Calculated properties

MoWVSe6 (No. 156), at the lattice parameters of NbWMoSe6 by PBEsol+SOC → calculated energy gap 0.00 eV
CoAu2MgC (No. 123) by HSE → calculated energy gap 0.00 eV
YTiPt6 (P4/mmm), +3.38% shear strain between [110] and [001] by HSE03 → calculated energy gap 0.00 eV
InB2N2Sb (No. 156) by MS-B86bl → calculated energy gap 0.00 eV
U2O2Te (No. 139) by HSE (remark: doubtful) → calculated energy gap 0.00 eV
VZr3Se8 (No. 166) by HSE → calculated energy gap 0.00 eV
silicon tetrafluoride (No. 15), at the lattice parameters of GeF4 by r2SCANh → calculated energy gap 10.01 eV
HfTiSnS6 (R-3) by MS1 → calculated energy gap 0.67 eV
C5H6N2O5 (P-1), +2.4% biaxial strain in the (001) plane, other dimensions held by LDA → calculated energy gap 2.57 eV
CdNi7 (No. 225) by TM → calculated energy gap 0.00 eV
CuRh4Sc5 (No. 123) by vdW-DF-C09 → calculated energy gap 0.00 eV
C7H4I2O (No. 4) by r2SCAN+rVV10 → calculated energy gap 2.27 eV
scheelite zirconium germanate, under +6.75% shear between [100] and [001] by GGA-PBEsol → calculated energy gap 3.85 eV
CrWSi3C5 (No. 156), at the lattice parameters of WTiSi3C5 by PBEsol+DMFT → calculated energy gap 0.00 eV
PbCo6Fe5 (No. 71) by HSE → calculated energy gap 0.00 eV
ZnRu3Mn2 (No. 164) by GGA-PBEsol → calculated energy gap 0.00 eV